Simulation summary

[HSE06] SrPdP [I41md], (100) surface, 8.4 Å film: work function = 3.27 eV
[PBEsol] RuNi [#156], (11-20) face, 3.9 Å thick: average nearest-neighbor distance = 2.373 angstrom, film thickness (nucleus to nucleus) = 2.455 angstrom, minimum distance between any two atoms = 2.267 angstrom
[PBEsol] La2ZnVO6 [#148], substitutional In impurity at the Zn site, 1 out of 4: D(E) averaged from about 0.4 eV below to about 0.4 eV above E_F = 0.367 states/eV per atom, spin polarisation in the vicinity of the Fermi level = 99.02 %, net spin magnetisation per cell = 5 μ_B, largest local magnetic moment (spin contribution) = 0.971 μ_B
[HSE06] Pt24HfIn15 [P-6m2]: D(E) averaged from about 0.4 eV below to about 0.4 eV above E_F = 0.188 states/eV per atom
[r2SCAN] layered perovskite Sr2RuO4 [I4/mmm]: D(E) averaged from about 0.4 eV below to about 0.4 eV above E_F = 0.463 states/eV per atom
[PBEsol] BaPd2Ga [#59], (010) face, 13.9 Å thick: work function = 3.56 eV
[TASK] Ga2AlP3 [#9], (010) face, 17.3 Å thick: calculated E_g^dir = 2.517 eV
[MS-PBEl] orthorhombic Ba2SiO4 [#62], substitutional B impurity at the Si site, 1 out of 4: net spin magnetisation per cell = 1 μ_B, largest local magnetic moment (spin contribution) = 0.512 μ_B
[HSE06] Ba2SrV2O8 [#166]: calculated largest eigenvalue gap in the neighborhood of the Fermi level = 5.333 eV, calculated energy gap between occupied and unoccupied states = 5.333 eV
[HSE06] MgY2Rh4P3 [C222], Sb substituting for P (8-fold site), 1 in 9: D(E) averaged from about 0.4 eV below to about 0.4 eV above E_F = 0.307 states/eV per atom
[r2SCAN] Ba5Ca [Amm2], neutral Ba-on-Ca antisite, 36-atom cell: D(E) averaged from about 0.4 eV below to about 0.4 eV above E_F = 1.638 states/eV per atom
[HSE06] CsTiO6I [#149], (11-20) face, 5.2 Å thick: ionization potential = 7.89 eV
[r2SCAN] SbAsP6 [#146]: bulk elastic modulus = 40 GPa
[r2SCAN] Sc4Co3Ga [P4/mmm], neutral Co-on-Ga antisite, 32-atom cell: D(E) averaged from about 0.4 eV below to about 0.4 eV above E_F = 0.479 states/eV per atom, spin polarisation in the vicinity of the Fermi level = 8.05 %, net spin magnetisation per cell = 5.669 μ_B, largest local magnetic moment (spin contribution) = 1.650 μ_B
[PBEsol] USbBi [#129]: a = 4.353 angstrom, c-axis length = 8.639 angstrom
[PET-MAD-S 1.6 (machine-learned potential)] CaYPt4Sn2 [#187]: bulk elastic modulus = 104 GPa
[PET-OMat-S (machine-learned potential)] RhPdIn2 [P4/mmm], neutral Pd-on-In antisite, 32-atom cell, from the pure elements: defect formation energy = 0.11 eV
[PBEsol] UPtAu4 [F-43m]: volume per atom = 18.5 Å³/atom
[MS1] 1T-NbS2 [P-3m1], Si substituting for S, 2.78% Si (remark: doubtful: the cells may differ in a second way, such as a distortion that only some of them made, so their differences needn't come from the stated change): D(E) averaged from about 0.4 eV below to about 0.4 eV above E_F = 0.438 states/eV per atom
[PBEsol] BeZnTe2 [#156], (11-20) face, 10.3 Å thick: EA = 3.40 eV
[SOGGA] alpha-GaBr2 [Pnna], (001) surface, 10.0 Å film (remark: doubtful: it includes the strain energy of another functional's geometry): specific surface energy = 0.03 J m-2
[r2SCAN] AuAg5Zn6 [P-1] (remark: doubtful: the k-mesh, or the interpolation on it, may be too coarse): D(E) averaged from about 0.4 eV below to about 0.4 eV above E_F = 0.225 states/eV per atom
[HSE12s] CsSnSb [#186]: calculated E_g^dir = 0.560 eV
[SevenNet-l3i5 (machine-learned potential)] MgPt2Ni [#139]: volume per atom = 14.6 Å³/atom